{"compound": "Sc3RhAu2", "space_group": "P4/mmm", "method": "r2SCAN", "Rh-site V_zz [×10²¹ V/m²]": -1.29, "Rh-site field-gradient asymmetry parameter": 0.00}